Calculated properties

compound & system & functional & remark & incorporation energy of Ta from monoclinic TaON, with monoclinic ZrO2 as by-product [eV per Ta] \\
\hline
a free-standing (001) film of 6 cation layers cut from monoclinic (P21/c) ZrO2 & 2×1 cell, bare, doped with 1 Ta for Zr and 1 N for O per 54 Å² cell, dopants in the outermost cation layer & one-shot HSE06 on r2SCAN+rVV10 orbitals and geometries & not checked against measurements & -0.122 \\